A Ni substitutional on Mn (site 2 of 2) in Mn6GaGe [No. 187] (sublattice concentration 1/18) was studied in r2SCAN (remark: doubtful: the cells may be in different spin or electronic states, so their differences needn't come from the stated change), where its near-Fermi-level density of states (DOS, window half-width ≈ 0.4 eV) equals 0.540 states/eV per atom, its spin polarization P close to the Fermi level equals 23.60 %, its total magnetic moment per cell equals 42.42 Bohr magnetons and its largest atomic spin magnetic moment equals 3.556 Bohr magnetons.